{"compound": "aqueous conversion of [Ti(H2PO4)2(OH)3(H2O)]⁻ (octahedral, singlet, ligand bound by 2 phosphoryl O, protonated at phosphoryl O ×4) to [Ti(HPO4)(H2PO4)(OH)2(H2O)]⁻ (octahedral, singlet, ligand bound by 3 phosphoryl O, protonated at phosphoryl O ×3)", "system": "balanced by liquid water; ligand, in any protonation state: phosphate", "method": "PBE0-D3(BJ)/SMD//B3LYP-D4 with no outer waters", "remark": "not checked against measurements", "standard-state Gibbs free energy change (25 °C) [kJ mol⁻¹]": -7.2}
{"compound": "aqueous conversion of [Ce(C2O4)2(OH)(H2O)2]²⁻ (distorted capped trigonal prismatic, doublet, ligand bound by 4 carboxyl O) to [Ce(C2O4)2(OH)(H2O)]²⁻ (trigonal prismatic, doublet, ligand bound by 4 carboxyl O)", "system": "balanced by liquid water; ligand, in any protonation state: oxalate", "method": "PBE0-D3(BJ)/SMD//B3LYP-D4 with no outer waters", "remark": "not checked against measurements", "standard-state Gibbs free energy change (25 °C) [kJ mol⁻¹]": -10.3}
{"compound": "aqueous conversion of [Ce(C6H6O7)(H2O)5]²⁺ (square antiprismatic, singlet, ligand bound by 1 alcohol O and 2 carboxyl O, protonated at carboxyl O ×2) to [Ce(C6H6O7)(H2O)6]²⁺ (tricapped trigonal prismatic, singlet, ligand bound by 1 alcohol O and 2 carboxyl O, protonated at carboxyl O ×2)", "system": "balanced by liquid water; ligand, in any protonation state: citrate", "method": "r²SCAN-D4/SMD//B3LYP-D4 with no outer waters", "remark": "not checked against measurements", "standard-state Gibbs free energy change (25 °C) [kJ mol⁻¹]": 16.8}
{"compound": "aqueous conversion of [Fe(C6H6O7)(H2O)3] (octahedral, quintet, ligand bound by 1 alcohol OH and 2 carboxyl O, protonated at carboxyl O and coordinated alcohol O) to [Fe(C6H6O7)(H2O)2] (trigonal bipyramidal, quintet, ligand bound by 1 alcohol OH and 2 carboxyl O, protonated at carboxyl O and coordinated alcohol O)", "system": "balanced by liquid water; ligand, in any protonation state: citrate", "method": "LC-ωPBE-D3(BJ)/SMD//B3LYP-D4 with no outer waters", "remark": "not checked against measurements", "standard-state Gibbs free energy change (25 °C) [kJ mol⁻¹]": 12.0}
{"compound": "the aqueous conversion of [Y(HSO4)(H2O)8]²⁺ (tricapped trigonal prismatic, singlet, ligand bound by 1 sulfuryl O, protonated at sulfuryl O) to [Y(HSO4)(H2O)6]²⁺ (dodecahedral, singlet, ligand bound by 2 sulfuryl O, protonated at sulfuryl O)", "system": "balanced by liquid water; ligand, in any protonation state: sulfate", "method": "PBE0-D3(BJ)/SMD//B3LYP-D4 with no outer waters", "remark": "not checked against measurements", "standard-state Gibbs free energy change (25 °C) [kJ mol⁻¹]": -7.9}
{"compound": "aqueous conversion of [Ba(NH3)(H2O)8]²⁺ (capped square antiprismatic, singlet) to [Ba(NH3)(H2O)6]²⁺ (capped trigonal prismatic, singlet)", "system": "stoichiometry completed with H₂O(l)", "method": "PBE0-D3(BJ)/SMD//B3LYP-D4 with no outer waters", "remark": "not checked against measurements", "standard-state Gibbs free energy change (25 °C) [kJ mol⁻¹]": -2.8}
{"compound": "aqueous conversion of [Zr(HPO4)(OH)(H2O)4]⁺ (pentagonal bipyramidal, singlet, ligand bound by 2 phosphoryl O, protonated at phosphoryl O) to [Zr(H2PO4)(OH)2(H2O)5]⁺ (square antiprismatic, singlet, ligand bound by 1 phosphoryl O, protonated at phosphoryl O ×2)", "system": "balanced by liquid water; ligand, in any protonation state: phosphate", "method": "ωB97M-V/SMD//B3LYP-D4 with 12 explicit outer waters and a learned potential's vibrations", "remark": "not checked against measurements; unsure by about 10 kJ/mol", "standard-state Gibbs free energy change (25 °C) [kJ mol⁻¹]": 13.0}
{"compound": "aqueous conversion of [La(C2H3O2)(OH)(H2O)7]⁺ (capped square antiprismatic, singlet, ligand bound by 1 carboxyl O) to [La(C2H3O2)(OH)(H2O)6]⁺ (dodecahedral, singlet, ligand bound by 1 carboxyl O)", "system": "balanced by liquid water; ligand, in any protonation state: acetate", "method": "ωB97M-V/SMD//B3LYP-D4 with no outer waters", "remark": "not checked against measurements", "standard-state Gibbs free energy change (25 °C) [kJ mol⁻¹]": -2.3}
{"compound": "aqueous conversion of [Hg(C2O4)2(H2O)2]²⁻ (distorted square pyramidal, singlet, ligand bound by 3 carboxyl O) to [Hg(C2O4)2(H2O)]²⁻ (square pyramidal, singlet, ligand bound by 4 carboxyl O)", "system": "balanced by liquid water; ligand, in any protonation state: oxalate", "method": "PBE0-D3(BJ)/SMD//B3LYP-D4 with no outer waters", "remark": "not checked against measurements", "standard-state Gibbs free energy change (25 °C) [kJ mol⁻¹]": -13.5}
{"compound": "aqueous conversion of [Bi(C2H5O7P2)(H2O)4] (roughly pentagonal bipyramidal, singlet, ligand bound by 1 alcohol O and 2 phosphoryl O, protonated at phosphoryl O ×2) to [Bi(C2H5O7P2)(H2O)5] (dodecahedral, singlet, ligand bound by 3 phosphoryl O, protonated at alcohol O and phosphoryl O)", "system": "balanced by liquid water; ligand, in any protonation state: 1-hydroxyethane-1,1-diphosphonate", "method": "r²SCAN-D4/SMD//B3LYP-D4 with no outer waters", "remark": "not checked against measurements", "standard-state Gibbs free energy change (25 °C) [kJ mol⁻¹]": 5.3}
{"compound": "aqueous conversion of [Bi(C2H3O2)(OH)(H2O)4]⁺ (pentagonal pyramidal, singlet, ligand bound by 1 carboxyl O) to [Bi(C2H3O2)(OH)(H2O)3]⁺ (pentagonal pyramidal, singlet, ligand bound by 2 carboxyl O)", "system": "balanced by liquid water; ligand, in any protonation state: acetate", "method": "r²SCAN-D4/SMD//B3LYP-D4 with no outer waters", "remark": "not checked against measurements", "standard-state Gibbs free energy change (25 °C) [kJ mol⁻¹]": -10.4}
{"compound": "aqueous conversion of [Sc(C2H4NO2)2(H2O)3]⁺ (capped octahedral, singlet, ligand bound by 2 amine N and 2 carboxyl O) to [Sc(C2H4NO2)2(H2O)4]⁺ (dodecahedral, singlet, ligand bound by 2 amine N and 2 carboxyl O)", "system": "balanced by liquid water; ligand, in any protonation state: glycinate", "method": "r²SCAN-D4/SMD//B3LYP-D4 with no outer waters", "remark": "not checked against measurements", "standard-state Gibbs free energy change (25 °C) [kJ mol⁻¹]": 7.2}